Compound; Space group; Case; Theory; Volume [Å3/atom]
orthorhombic Zn₂Ni₁₂CuAg; Cmmm, orthorhombic; -2.25% isotropic strain within the (001) plane; PET-OMat-S (machine-learned potential); 11
cubic MgPtNiIn; F4̄3m, cubic; at a pressure of 2 GPa; r2SCAN; 15